ωB97X-D3(BJ) predicts that the gas-phase conversion of Zr(NH2)Cl3 to Zr(NH2)2Cl2 via protonolysis by NH3 with release of HCl has a ΔSr(T = 298 K, P = 1 bar) of -15.3 J/(mol K) and a ΣZPE(products) − ΣZPE(reactants) of -10.1 kJ/mol.

r2SCAN on HSE06 geometries gives the S_N–Ge_Al pair in wurtzite aluminium nitride (charge +1, spin 1/2, about Cs symmetry, nucleus: Al with 4 N at 1.87 to 1.90 Å, 3.21 Å from the atom with the most spin, mean of 2 alike) (remark: this charge is never the stable one) an aluminum-27 nuclear quadrupole coupling eQV_zz/h of -1.74 MHz and an atomic spin population (Voronoi partitioning) of 0.009 electrons.

RPBE-D3//r2SCAN+rVV10 gives Zr(NMe2)4 adsorbed on fluorinated bixbyite Y2O3(111), with 3.1 bridging F per nm² (molecular adsorbate, areal density 0.52 nm⁻²) (remark: not checked against measurements) an energy of adsorption, negative when adsorption is favorable of -2.15 eV.

LAK on r2SCAN geometries gives a Ga atom (neighbours O at 1.85, 1.85 and 1.95 Å; H at 1.59 Å; nearest metal Ga at 3.09 Å; 1.59 Å from the defect) at an O vacancy holding two H (charge 0; as two H on metals; the missing O was bonded to 3 Ga; nearest metals Ga at 1.9 Å, Ga at 2.2 Å, Ga at 2.6 Å, Ga at 2.7 Å and Ga at 2.9 Å) in a-Ga2O3 (remark: such values missed their lab check; a learned potential made the glass) a ⁷¹Ga quadrupolar coupling constant C_Q of -26.8 MHz and an EFG tensor asymmetry of 0.76.